compound, case, method, remark, molybdenum 3d5/2 electron binding energy below the Fermi level after calibration against a single experimental peak [eV], XPS chemical shift of Mo 3d5/2 from the substrate component [eV]
"Mo(110)-(2×1)-O (θ = 1/2, 3-fold hollow sites)", "surface Mo atom (bonded to O and 10 Mo, and to O of the adsorbate; 1.1 Å below the adsorbate-free surface's top heavy atom) beside intact adsorbed CF3COOH, surface coverage 0.89 nm⁻²", PBEsol ΔSCF on r2SCAN+rVV10 geometries, "its lab check passed, but had no case like this; at best metastable, as a reacted form is lower", 228.19, 0.29